Calculated properties

At the r2SCAN on r2SCAN+rVV10 geometries level, a C atom (bonded to 3 H and N; C-N 1.47 Å; one of 4 alike) of intact adsorbed Sn(NMe2)4 on bare C54-phase TiSi2(001) (coverage 0.64 per nm²) (remark: the thin slab distorts; the surface is metastable, as it has a lower form; partly dissociated, with a bond stretched by over 18%; at best metastable, as a reacted form is lower) shows a Bader effective charge of carbon in the ground state of 0.32 e, a Bader charge on C in the core-hole state, including the charge of the hole of -0.80 e, an increase in the adsorbate's Bader electron population with the core hole (an overestimate of the charge transfer) of 0.50 and an initial-state C 1s CLS range over like atoms (max − min) of 0.08 eV.
At the LC-ωPBE-D3(BJ)/SMD//B3LYP-D4 level, scission of the Hf–O linkage in Hf(OH)3–OTi(OH)3 (cluster representing doped or mixed HfO2) by H2O2 in water, with no O–O cleavage of the etchant (3 further explicit waters, etchant at 1 mol/L, a path on which the metal first binds the new group) (remark: this method missed its lab check; includes the metal's uptake of water; the metal may hold too few waters; forms with a further bridge, which can be much lower, were left out) shows a Gibbs energy ΔG at 25 °C of the third intermediate referenced to the separated reactants (uncleaved bond, new ligand other than water at the metal centre) of -39.6 kJ mol⁻¹, a fourth transition-state free energy with respect to infinitely separated reactants (hafnium–oxygen bond cleavage, 25 °C) of 1.1 kJ mol⁻¹ and a G_rel of the product complex (25 °C, reference: infinitely separated reactants) of -30.2 kJ mol⁻¹.
At the CCSD(T)//ωB97X-D3(BJ) level, the gas-phase ion-pair formation e⁻ + GeF4(NH3) → GeF4⁻ + NH3⁺ + e⁻ (remark: not checked against measurements) shows a thermochemical threshold at 0 K of 9.57 eV.
At the LAK on r2SCAN+rVV10 geometries level, hexagonal MoS2 (2H, P63/mmc) with 6.25% F occupancy of the S site (2.3×10²¹ F atoms/cm³) (bulk layered crystal, periodic array of neutral dopants, at the undoped r2SCAN+rVV10 lattice, site symmetry m, no spin-orbit coupling) (remark: not checked against measurements; another form is close in energy, and other methods may prefer it) shows a F contribution to the conduction band minimum of 1.6 % and a minority-spin CBM minus majority-spin CBM of -0.013 eV.
At the DFT (r2SCAN) level, dissolved In in IrO2 [P42/mnm] (rich limits set by the pure elements or spontaneous vacancies, ignoring other compounds) (remark: not checked against measurements; this route is in doubt) shows an activation energy for interstitial diffusion at equilibrium under Ir-rich conditions, referenced to the most stable site of 5.61 eV and an activation energy for interstitial diffusion at equilibrium under O-rich conditions, referenced to the most stable site of 8.47 eV.
At the PBEsol on HSE06 geometries level, the (C(O) + Ti(Hf)) complex in polar orthorhombic HfO2 [Pca21] (charge +1, spin 1/2, on the O site with 3 Hf at a mean 2.10 Å, about C1 symmetry, nucleus: Ti with 6 O at 1.92 to 2.20 Å and 1 C at 1.94 Å, part of the defect, 1.94 Å from the atom with the most spin) (remark: transition-metal guests' couplings missed their lab check; this charge is never the stable one; much of the isotropic part may be the PAW potential's error; the electron may be partly the host's own; the orbital term is left out, and may be large) shows a ⁴⁷Ti isotropic hyperfine coupling constant of 6.53 MHz.
At the r2SCAN molecular dynamics level, a recoiling Al atom in Al2O3 (corundum structure, bonded to 6 O, 190-atom cell at 0 K, kicked about 3° off [000-1], 61° from pointing at a bonded neighbour, on a line that passes 0.2 Å from the Al atom 3.8 Å ahead) shows a peak kinetic energy of any non-PKA atom (4.8 eV recoil) of 0.2 eV, a peak kinetic energy of any non-PKA atom (5.76 eV recoil) of 0.2 eV, a peak kinetic energy of any non-PKA atom (6.91 eV recoil) of 0.4 eV, a peak kinetic energy of any non-PKA atom (8.29 eV recoil) of 0.5 eV, a peak kinetic energy of any non-PKA atom (9.95 eV recoil) of 0.8 eV and a peak kinetic energy of any non-PKA atom (11.9 eV recoil) of 1.3 eV.
According to r2SCAN+rVV10 on rescaled r2SCAN geometries, B trapped at a vacancy of Co in CoSi [P213] (B next to 3 Co and 4 Si) (remark: not checked against measurements) has a vacancy trapping energy of interstitial boron neglecting zero-point energy (positive when trapping is favorable) of 0.47 eV and an energy released when the vacancy captures an interstitial B atom (positive if exothermic, with r²SCAN zero-point correction) of 0.52 eV.